Calculated properties

Q: What does r2SCAN+rVV10 give for amorphous SiC:H (20 at.% Si, 40 at.% C and 40 at.% H, density 2.395 g/cm³) (remark: a learned potential made the glass)?
A: The Young's modulus E is 185 GPa, the average bond length d_avg is 1.795 angstrom, the formation energy E_f is 0.0827 eV/atom and the pressure (−Tr(σ)/3) is 11 GPa.

Q: What does r2SCAN with HSE06's shift give for amorphous Si–B–O (23 at.% Si, 12.4 at.% B and 64.6 at.% O) (remark: a learned potential made the glass)?
A: The calculated optical band gap (Tauc) is 8.22 eV and the n at 633 nm is 1.453.

Task: estimate the r2SCAN with HSE06's shift result for amorphous AsTeS (atomic ratio As:Te:S = 5:59:36) (remark: a learned potential made the glass).
Answer: n at 1550 nm 4.079

Task: estimate the r2SCAN+rVV10 result for amorphous Si15Se62S23 (remark: a learned potential made the glass).
Answer: gravimetric density 3.356 g cm⁻³, Young's modulus E 10.2 GPa, mean coordination number ⟨r⟩ 2.30, average bond length d_avg 2.264 angstrom and formation energy E_f -0.176 eV/atom

Q: What does r2SCAN+rVV10 give for amorphous Zn–Ge–W–In–O (16.1 at.% Zn, 11 at.% Ge, 7.3 at.% W, 2.2 at.% In and 63.4 at.% O) (remark: a learned potential made the glass)?
A: The gravimetric density is 5.482 g cm⁻³, the Young's modulus E is 63.2 GPa, the mean cation coordination number is 4.51, the average bond length d_avg is 1.902 angstrom and the formation energy E_f is -1.84 eV/atom.

Task: estimate the r2SCAN+rVV10 result for amorphous Si–P–O (24.4 at.% Si, 7.7 at.% P and 67.9 at.% O) (remark: a learned potential made the glass).
Answer: gravimetric density 2.350 g cm⁻³, Young's modulus E 65.1 GPa, mean cation coordination number 4.04, average bond length d_avg 1.603 angstrom and formation energy E_f -2.78 eV/atom

Task: estimate the r2SCAN meta-GGA result for amorphous CoFeZr (atomic ratio Co:Fe:Zr = 44:44:12) (remark: a learned potential made the glass).
Answer: gravimetric density 7.981 g cm⁻³, mean coordination number ⟨r⟩ 12.6, average bond length d_avg 2.632 angstrom and formation energy E_f 0.00823 eV/atom

Task: estimate the r2SCAN with HSE06's shift result for amorphous Zr–Nb–O (19.1 at.% Zr, 12.2 at.% Nb and 68.7 at.% O) (remark: a learned potential made the glass).
Answer: calculated optical band gap (Tauc) 4.42 eV and n at 633 nm 2.226

Task: estimate the r2SCAN+rVV10 result for amorphous Hf50Zr26Nb24 oxide (remark: a learned potential made the glass).
Answer: gravimetric density 7.142 g cm⁻³, Young's modulus E 134 GPa, mean cation coordination number 6.29, average bond length d_avg 2.087 angstrom and formation energy E_f -3.48 eV/atom

Q: What does r2SCAN meta-GGA give for amorphous Al–Mg–O (31.2 at.% Al, 11 at.% Mg and 57.8 at.% O) (remark: a learned potential made the glass)?
A: The energy of formation is -3.064 eV/atom.

Q: What does r2SCAN meta-GGA give for amorphous Si–Al–Y–O–N (18.4 at.% Si, 12 at.% Al, 9.6 at.% Y, 42 at.% O and 18 at.% N) (remark: a learned potential made the glass)?
A: The dielectric constant κ (static) is 9.88.

Task: estimate the HSE06 hybrid DFT result for amorphous GeAsTeSe (atomic ratio Ge:As:Te:Se = 11.5:24:26.4:38.1) (remark: a learned potential made the glass).
Answer: calculated E_g excluding tail states 1.87 eV

Q: What does r2SCAN with HSE06's shift give for amorphous AsTeSe (atomic ratio As:Te:Se = 5:74:21) (remark: a learned potential made the glass)?
A: The n at 1550 nm is 4.630.

Task: estimate the r2SCAN meta-GGA result for amorphous Hf79Lu21 oxide (remark: a learned potential made the glass).
Answer: dielectric constant κ (static) 17.6

Q: What does r2SCAN+rVV10 give for amorphous Zn50Ga26Al24 oxide (remark: a learned potential made the glass)?
A: The gravimetric density is 4.748 g cm⁻³, the Young's modulus E is 101 GPa, the mean cation coordination number is 4.23, the average bond length d_avg is 1.906 angstrom and the formation energy E_f is -2.12 eV/atom.

Q: What does r2SCAN+D3 give for amorphous GeSbS (atomic ratio Ge:Sb:S = 13:24:63) (remark: a learned potential made the glass)?
A: The energy of formation is -0.255 eV/atom.

Q: What does r2SCAN meta-GGA give for amorphous Al–Si–O (18.2 at.% Al, 18.2 at.% Si and 63.6 at.% O) (remark: a learned potential made the glass)?
A: The energy of formation is -2.982 eV/atom.

Q: What does r2SCAN with HSE06's shift give for amorphous GeTeSe (atomic ratio Ge:Te:Se = 26:29:45) (remark: a learned potential made the glass; this method failed a lab check: Tauc gap, between like materials)?
A: The calculated optical band gap (Tauc) is 1.04 eV.

Q: What does r2SCAN meta-GGA give for amorphous FeP (atomic ratio Fe:P = 76:24) (remark: a learned potential made the glass)?
A: The gravimetric density is 7.036 g cm⁻³, the mean coordination number ⟨r⟩ is 12.1, the average bond length d_avg is 2.558 angstrom and the formation energy E_f is -0.143 eV/atom.

Task: estimate the r2SCAN with HSE06's shift result for amorphous AsTeSe (atomic ratio As:Te:Se = 34:50:16) (remark: a learned potential made the glass).
Answer: n at 1550 nm 4.125

Q: What does r2SCAN meta-GGA give for amorphous Ge26S39Te35 (remark: a learned potential made the glass)?
A: The dielectric constant κ (static) is 11.9.

Task: estimate the r2SCAN meta-GGA result for amorphous Zr–Nb–O (18.7 at.% Zr, 12.5 at.% Nb and 68.8 at.% O) (remark: a learned potential made the glass).
Answer: dielectric constant κ (static) 24.4

Q: What does r2SCAN+D3 give for amorphous As4SbSe5 (remark: a learned potential made the glass)?
A: The calculated E_g excluding tail states is 1.61 eV.

Task: estimate the r2SCAN meta-GGA result for amorphous Ge5Se65Te30 (remark: a learned potential made the glass).
Answer: dielectric constant κ (static) 15.5

Task: estimate the r2SCAN+rVV10 result for amorphous Si–O–N (41.7 at.% Si, 8.2 at.% O and 50.1 at.% N) (remark: a learned potential made the glass).
Answer: gravimetric density 3.037 g cm⁻³, Young's modulus E 250 GPa, mean cation coordination number 4.04, average bond length d_avg 1.729 angstrom and formation energy E_f -1.29 eV/atom

Q: What does r2SCAN with HSE06's shift give for amorphous Si–B–O–N (24.5 at.% Si, 14.4 at.% B, 42.2 at.% O and 18.9 at.% N) (remark: a learned potential made the glass)?
A: The calculated optical band gap (Tauc) is 5.80 eV and the n at 633 nm is 1.596.

Task: estimate the r2SCAN+rVV10 result for amorphous GeSiSe (atomic ratio Ge:Si:Se = 37:5:58) (remark: a learned potential made the glass).
Answer: gravimetric density 4.412 g cm⁻³, Young's modulus E 22.4 GPa, mean coordination number ⟨r⟩ 2.81, average bond length d_avg 2.426 angstrom and formation energy E_f -0.200 eV/atom

Q: What does r2SCAN meta-GGA give for amorphous Hf–Ta–Zr–O (16.2 at.% Hf, 13.4 at.% Ta, 1.6 at.% Zr and 68.9 at.% O) (remark: a learned potential made the glass)?
A: The dielectric constant κ (static) is 19.4.

Task: estimate the r2SCAN+rVV10 result for amorphous Si–Mg–O–N (30 at.% Si, 7.5 at.% Mg, 52.5 at.% O and 10 at.% N) (remark: a learned potential made the glass).
Answer: gravimetric density 2.611 g cm⁻³, Young's modulus E 104 GPa, mean cation coordination number 4.12, average bond length d_avg 1.737 angstrom and formation energy E_f -2.62 eV/atom

Q: What does r2SCAN+rVV10 give for amorphous Si–Ti–O (30.7 at.% Si, 2.7 at.% Ti and 66.7 at.% O) (remark: a learned potential made the glass)?
A: The gravimetric density is 2.273 g cm⁻³, the Young's modulus E is 65.7 GPa, the mean cation coordination number is 4.03, the average bond length d_avg is 1.637 angstrom and the formation energy E_f is -2.99 eV/atom.

Task: estimate the r2SCAN with HSE06's shift result for amorphous Hf–Si–O (19.3 at.% Hf, 14 at.% Si and 66.7 at.% O) (remark: a learned potential made the glass).
Answer: calculated optical band gap (Tauc) 5.88 eV and n at 633 nm 1.826

Q: What does r2SCAN with HSE06's shift give for amorphous AgGeTeS (atomic ratio Ag:Ge:Te:S = 10:23:37:30) (remark: a learned potential made the glass)?
A: The n at 1550 nm is 3.691.